We ran SevenNet-l3i5 (machine-learned potential) on niobium iron antimonide half-Heusler and found that its lowest zone-center optical phonon frequency (negative if imaginary) is 148.1 1/cm. When HfTa2C3 (space group C2/m) (-1.5% uniaxial strain along [010]) is calculated with PBE, the density of states within about 0.4 eV of the Fermi energy is 0.276 states/eV per atom, the E(ε) − E(0) is 4.057 meV/atom and the tension-positive uniaxial stress is -7.570 GPa. When B3P2As (space group I-4m2) (-0.5% uniaxial strain along [100]) is calculated with LDA, the harmonic average of the effective mass of holes over crystal directions is 0.265 m_e, the E(ε) − E(0) is 0.364 meV/atom and the tension-positive uniaxial stress is -1.866 GPa. When Ba2LiOsO6 (space group Fm-3m) is calculated with TPSS, the density of states within about 0.2 eV of the Fermi energy is 0.428 states/eV per atom, the DOS spin polarization near E_F is 78.87 % and the highest spin magnetic moment among all atomic sites is 0.410 Bohr magnetons. When CrTiCN (space group R3m) (on the lattice of VTiCN) is calculated with PBEsol (remark: doubtful), the density of states within about 0.2 eV of the Fermi energy is 0.709 states/eV per atom. We ran PBE on delta-ZrH2 (space group Fm-3m) and found that its density of states within about 0.2 eV of the Fermi energy is 0.466 states/eV per atom and its ⟨v_F⟩ is 2.555 10⁵ m/s. We ran PBEsol on AlBAs₂ (space group R3m) (on the lattice of AlBP2) and found that its density of states within about 0.2 eV of the Fermi energy is 0.065 states/eV per atom. When In₃As₂Sb (space group I-4m2) is calculated with PET-OMAD-S (machine-learned potential), the single-crystal elastic constant C44 is 29.35 GPa, the Poisson's ratio ν_H in the Hill approximation is 0.303, the calculated Vickers hardness (empirical relation) is 3.293 GPa, the longitudinal sound speed in the polycrystalline material is 3.702 km s⁻¹, the shear sound speed (polycrystalline) is 1.968 km s⁻¹ and the θ_D from the mean sound velocity is 210.1 K. When sodium tetrabromogallate (space group Cmcm) is calculated with LDA, the harmonic average of the effective mass of holes over crystal directions is 1.605 m_e. We ran PET-OMat-S+D3(BJ) (machine-learned potential) on Al₂AsSb (space group R3m) (+4.5% shear strain between [1-100] and [0001]) and found that its E(ε) − E(0) is 4.445 meV/atom and its tangential stress is 1.220 GPa. We ran LDA on PdCo₂RuSi₈ (space group Pmmm) and found that its density of states within about 0.4 eV of the Fermi energy is 0.322 states/eV per atom. When Ag₃Rh₃Sb₂ (space group P4mm) is calculated with PBEsol, the volume is 17 Å³ per atom. We ran PBE on a nanosheet of tin(IV) selenide (+1% biaxial strain in its plane) and found that its mean nearest-neighbour distance is 2.756 Å, its thickness d from the bottommost to the topmost atom is 3.168 Å, its shortest Sn–neighbor distance in the first coordination shell is 2.756 Å and its maximum first-shell bond length around tin is 2.756 Å. When Zr2In3Al3 (space group P-4m2) (-1.5% uniaxial strain along [001]) is calculated with PBE, the average transverse strain is 0.530 %. When BaPbTi2O6 (space group Amm2) (-1.5% biaxial strain in the (001) plane) is calculated with PBEsol (remark: doubtful), the harmonic average of the effective mass of holes over crystal directions is 1.200 m_e. When CuCo₇ (space group C2/m) (+1% uniaxial strain along [001]) is calculated with vdW-DF-C09, the net spin moment is 1.4 Bohr magnetons per atom. We ran PBE on NaLaHf2O6 (space group Amm2) and found that its cell length a is 8.278 Å, its b is 5.768 Å, its lattice constant c is 5.835 Å, its calculated density is 7.330 g/cm³ and its mean nearest-neighbour distance is 2.141 Å. We ran SevenNet-0 (machine-learned potential) on Sc4IrCuAl2 (space group R-3m) and found that its lowest zone-center optical phonon frequency (negative if imaginary) is 24.63 1/cm. When Ni₁₂Fe₃Mn (space group P4/mmm) (-1.6% biaxial strain in the (001) plane) is calculated with MEAM (force field), the E(ε) − E(0) is 5.094 meV/atom and the mean in-plane stress σ_∥ (positive = tensile) is -4.646 GPa. We ran rVV10 on Ba2BiNbO6 (space group Pmm2) (remark: doubtful) and found that its average electron effective mass is 3.23 m_e. We ran PBEsol on ZnCdMg₂O₄ (space group Pm) (-1% biaxial strain in the (001) plane) and found that its lowest zone-center optical phonon frequency (negative if imaginary) is 71.04 1/cm. When LiPt6Pd (space group P4/mmm) (-1% uniaxial strain along [001]) is calculated with PBEsol, the volume is 14 Å³ per atom. When ZrTiNbN3 (space group I4mm) is calculated with PET-OMat-S (machine-learned potential) (remark: without LO-TO splitting), the highest-frequency Γ mode without LO–TO splitting is 611 1/cm. We ran PET-OMAD-S (machine-learned potential) on fluorite-type lead difluoride (-2.4% biaxial strain in the (001) plane) and found that its E(ε) − E(0) is 5.850 meV/atom and its mean in-plane stress σ_∥ (positive = tensile) is -2.392 GPa.